Al3Zr [Pm-3m], randomly placed Al vacancies, 5.8 per 100 lattice sites, or 8% of the Al sites by PBEsol → typical nearest-neighbor distance d(Zr–Zr) 4.02 Å, typical nearest-neighbor distance from Zr to Al 2.84 Å, typical nearest-neighbor distance d(Al–Al) 2.83 Å
the gas-phase reaction TaF5 + H2 → TaHF4 + HF by r²SCAN-D4//PBE0-D3(BJ) (remark: not checked against measurements) → reaction enthalpy change, ΔH_rxn (298 K) 172.9 kJ/mol